Compound, Symmetry, Theory, Shear modulus [GPa], Young's modulus [GPa], Poisson ratio, Density [g/cm³], Hydrostatic bulk modulus [GPa], Universal anisotropy index, observed
strontium iridium copper silicide SrIrCuSi₂, "I-4m2, tetragonal", r²SCAN, 54.2, 137, 0.26, 7.52, 93.7, 0.93, -
calcium scandium zirconium nitride CaSc₂Zr₃N₆, "C2/m, monoclinic", r²SCAN, 161, 386, 0.20, 5.54, 214, 0.01, -
cesium iron oxide Cs₄FeO₄, "P2₁/c, monoclinic", r²SCAN+U, 10.0, 26.3, 0.32, 5.01, 22.3, 1.1, -
orthorhombic CaCl2, Pnnm, r²SCAN+rVV10, 13.7, 35.3, 0.29, 2.24, 28.1, 1.9, density 2.15 g/cm³ (given as specific gravity)
palladium indium silicide Pd₂InSi, "Pmmn, orthorhombic", r²SCAN, 37.7, 102, 0.36, 8.46, 118, 1.9, -
lanthanum rhodium iridium silicide La₂Rh₃IrSi₄, "P-4m2, tetragonal", r²SCAN, 59.3, 158, 0.33, 8.43, 156, 0.12, -
lanthanum bismuth antimonide La₂BiSb, "R-3m, rhombohedral", r²SCAN+rVV10, 31.9, 80.3, 0.26, 7.10, 55.1, 1.6, -
strontium antimonide SrSb₂, "P2₁/m, monoclinic", r²SCAN+rVV10, 21.1, 53.1, 0.26, 5.76, 34.4, 1.4, -